Task: estimate the r2SCAN+rVV10 result for Mg$_2$Si$_3$O$_8$ [C2/m].
Answer: shear modulus 88 GPa and Young modulus 230 GPa

Q: What does r2SCAN give for ScFeAl [Amm2]?
A: The shear modulus is 70 GPa and the Young modulus is 170 GPa.

Task: estimate the r2SCAN+rVV10 result for antiperovskite CInNd3.
Answer: shear modulus 51 GPa and Young modulus 122 GPa

Task: estimate the r2SCAN+rVV10 result for PbIn$_5$Sb$_3$Te [P1].
Answer: shear modulus 19 GPa and Young modulus 48 GPa

Q: What does r2SCAN give for ScTiN [Pmc21]?
A: The shear modulus is 64 GPa and the Young modulus is 164 GPa.

Task: estimate the r2SCAN result for 15R-ZnS [R3m].
Answer: shear modulus 35 GPa and Young modulus 92 GPa
Experiment gives ZnS (phase not stated) a Young's modulus of 75 GPa (single crystal). Experiment gives ZnS (sphalerite, F-43m) a shear modulus of 31.5 GPa (298 K).

Q: What does r2SCAN+rVV10 give for Al$_5$As$_3$Se$_3$ [Pmm2]?
A: The shear modulus is 31 GPa and the Young modulus is 77 GPa.

Q: What does r2SCAN+U give for KNiSbO4 [C2]?
A: The shear modulus is 35 GPa and the Young modulus is 92 GPa.

Task: estimate the r2SCAN result for RbCu2TaTe4 [Ama2].
Answer: shear modulus 9 GPa and Young modulus 24 GPa

Task: estimate the r2SCAN result for Fe3Co7 [P4/mmm].
Answer: shear modulus 114 GPa and Young modulus 288 GPa

Task: estimate the r2SCAN result for Fe5Sn [P-3m1].
Answer: shear modulus 56 GPa and Young modulus 149 GPa

Task: estimate the r2SCAN result for Mo$_3$La$_2$O$_{12}$ [C2/c].
Answer: shear modulus 29 GPa and Young modulus 75 GPa

Q: What does PBEsol give for CuHf$_2$Ge$_4$ [Cmcm]?
A: The shear modulus is 82 GPa and the Young modulus is 202 GPa.

Task: estimate the r2SCAN result for Ag2BeSiS4 [I-4].
Answer: shear modulus 23 GPa and Young modulus 64 GPa

Task: estimate the r2SCAN+rVV10 result for InTlTe [P2$_1$/c].
Answer: shear modulus 15 GPa and Young modulus 37 GPa

Q: What does r2SCAN+D4 give for PtRhTe3 [R-3m]?
A: The shear modulus is 31 GPa and the Young modulus is 80 GPa.

Task: estimate the r2SCAN+U result for AuNi$_2$TeO$_6$ [P1].
Answer: shear modulus 48 GPa and Young modulus 129 GPa

Q: What does r2SCAN+rVV10 give for La$_6$N$_5$ [C2/m]?
A: The shear modulus is 55 GPa and the Young modulus is 139 GPa.

Task: estimate the r2SCAN result for DyFe4B [P6/mmm].
Answer: shear modulus 90 GPa and Young modulus 225 GPa

Task: estimate the r2SCAN+rVV10 result for Ga$_4$Se$_3$S [P6$_3$mc].
Answer: shear modulus 20 GPa and Young modulus 51 GPa

Task: estimate the r2SCAN+U result for triclinic WCuO$_4$ [P$\bar{1}$].
Answer: shear modulus 58 GPa and Young modulus 151 GPa

Task: estimate the r2SCAN+U result for double perovskite MoFeCa$_2$O$_6$.
Answer: shear modulus 65 GPa and Young modulus 170 GPa

Task: estimate the r2SCAN result for MnP-type PtGe [Pnma].
Answer: shear modulus 63 GPa and Young modulus 167 GPa

Task: estimate the r2SCAN result for CuPbAsS$_3$ [Pmn2$_1$].
Answer: shear modulus 17 GPa and Young modulus 43 GPa